Simulation summary

We ran PET-OMat-S (machine-learned potential) on LuBi<sub>2</sub>O<sub>4</sub>Cl (P4/mmm, No. 123) (cell parameters taken from SmBi<sub>2</sub>O<sub>4</sub>Cl) and found that its lowest optical phonon at the zone centre (negative if imaginary) is 46.92 cm⁻¹.